1. diamond cubic Si [Fd-3m, no. 227], complex of a substitutional N atom and a substitutional Sn atom (N_Si–Sn_Si), total magnetic moment 0 μB for q = +1 and 1 μB for q = 0: r²SCAN + one-dimensional multiphonon theory with HSE06 coupling (remark: from an extrapolated curve; such values missed their lab check badly, and real capture can be far faster) σp(T = 300 K) for direct multiphonon capture of a hole at a defect of charge 0 1.4e-15 cm²
2. perovskite SrTiO3 with 4 Ba for Sr in 8 formula units, one quasi-random cell, (111) film at -2% biaxial strain, space group Cc, pseudocubic axes a ≤ b ≤ c, single domain at 0 K and fixed strain: DFT-PBEsol (remark: the same calculation in r2SCAN+rVV10 missed its lab check; functionals disagree over twofold along one direction; functionals disagree on whether it's polar; for one orientation of the dopants; the cell is polar, so this may be a frozen ferroelectric's response; omits the quantum motion that keeps real SrTiO3 non-polar) avg. static dielectric constant κ 146, static out-of-plane permittivity 134, static εr (E ∥ a) 143, static permittivity εb 143, total (ionic + electronic) dielectric constant in the c direction 153